Simulation summary

1. LaMgNi4 in F-43m, (100) surface, another cut, no spin: DFT (PBE) surface formation energy 1.4 J m-2
2. CaBe2As2 in P-3m1: hybrid DFT (HSE06) calculated min. direct gap 2.10 eV
3. Tl2Re3Se6 in C2/c, Tl vacancy: the study of a defect (r²SCAN, against HSE06's band edges) ΔE_f of the defect at midgap under optimal growth conditions for its formation -0.39 eV
4. Mg-doped InP (10^18 cm⁻³) grown at 1000 °C with an anion share of 0.7: VASP (PBEsol with hybrid band edges) base-10 logarithm of the hole concentration per cm³ 17.89, acceptor transition level relative to the VBM 0.0331 eV, common logarithm of the compensating charge per cubic centimetre 16.78, log₁₀(solubility/cm⁻³) 19.05, dopant supersaturation -0.317 eV
5. CsNb3Bi2Sb3 (0001) in P63/mmc: r²SCAN+rVV10 surface formation energy 0.3 J m-2
6. La9Ru4In5 in I4/mmm: DFT (r2SCAN) volume 28 Å³ per atom
7. CuZn2AlS4 in Pnma: hybrid DFT (HSE06) calculated min. direct gap 3.21 eV
8. double perovskite Cs2NaYBr6: DFT (r2SCAN) mass density 3.91 g/cm^3, energy relative to competing phases -15 meV atom⁻¹, atomization energy per atom 3.56 eV per atom; vs measured: Cs2NaYBr6 (Fm-3m): density = 3.9 g/cm³ (Ce-doped)
9. HfO2: polar orthorhombic HfO2 with 1 La and 1 Zr added, and 2 Hf and 1 O removed, in charge state −2, structure 47eea9: DFT (r2SCAN) total energy change from the initial state -0.57 eV
10. LiSiBO4 in C2221: DFT (r2SCAN) total magnetic moment per atom 0.0 μB/atom
11. ZrSBr in I-4m2, spin polarisation off: DFT (r2SCAN) mass density 4.34 g/cm^3, atomization energy per atom 5.00 eV per atom, total DOS at the Fermi energy 0.132 per eV per atom
12. ScMg3 in P63/mmc: DFT (r2SCAN) total magnetic moment per atom 0.0 μB/atom
13. +1%-strained surface with H3CO–Si(O)(O)–Si–CH3 dimers: VASP (PBE, half hole) O 1s binding energy shift 0.60 eV, Si(2p) core-electron binding energy shift at the left atom 2.73 eV
14. Cu–0.39 at.% Zr alloy (30 nm grain size, Σ5(310) GBs): PBE activation and segregation energies in a Korhonen-type stress, solute and void model log₁₀(τ/h) 6.26
15. Ni2Al2Si (01-11) in P-3m1: learned potential, on a structure that it relaxed and DFT didn't MLIP adsorption energy E_ads of C at the MLIP-relaxed geometry 2.91 eV, MLIP adsorption energy E_ads of O at the MLIP-relaxed geometry -0.39 eV, E_ads(C) − E_ads(O) (MLIP relaxation and energies) 3.30 eV
16. HfCoSn in F-43m: DFT (r2SCAN) total magnetic moment per atom 0.0 μB/atom
17. Pt2Pb in I4/mmm: r²SCAN+rVV10 volume 20 Å³ per atom
18. Ba2AlTaO6 in Fm-3m: hybrid DFT (HSE06) calculated bandgap 5.2 eV
19. CsPd3Pb5 (0001) in P6/mmm: DFT (r2SCAN) surface formation energy 0.2 J m-2
20. GaHfTe in P4/nmm: r²SCAN+rVV10 mass density 9.83 g/cm^3, energy relative to competing phases 96 meV atom⁻¹, atomization energy per atom 4.73 eV per atom, total DOS at the Fermi energy 0.42 per eV per atom
21. SiNF in Pca21: r²SCAN+rVV10 E_ST (hole) 0.47 eV, depth of the in-gap state of the self-trapped hole 1.59 eV, activation energy for hole hopping 0.19 eV
22. ZnTe–CdTe alloy (10% CdTe) doped with P to 10^18.13 cm⁻³, grown at 750 °C, anion share 0.6 and a hydrogen partial pressure of 10^0 bar, with a post-growth anneal at 400 °C: VASP (PBEsol with hybrid band edges) base-10 logarithm of the hole concentration per cm³ 17.99, acceptor transition level relative to the VBM 0.0452 eV, common logarithm of the compensating charge per cubic centimetre 14.4, dopant supersaturation -0.0833 eV
23. aluminum-doped 4H-SiC with a doping concentration of 10^20 cm⁻³, annealed at 1200 °C after growth at 2000 °C, an anion share of 0.5 and a hydrogen pressure of 10^−1 bar: VASP (PBEsol) (remark: hydrogen from H2 or its compound with the anion, whichever gives it the lower chemical potential) base-10 logarithm of the hole concentration per cm³ 19.40, acceptor transition level relative to the VBM 0.160 eV, dopant supersaturation -0.440 eV
24. MoS2, doped with 10^19.5 cm⁻³ Nb, grown at 925 °C with anion share 0.9 and 10^−3.5 bar of hydrogen, annealed at 425 °C: VASP (PBEsol) (remark: hydrogen from H2 or its compound with the anion, whichever gives it the lower chemical potential) base-10 logarithm of the hole concentration per cm³ 19.04, acceptor transition level relative to the VBM 0.0980 eV, dopant supersaturation -0.859 eV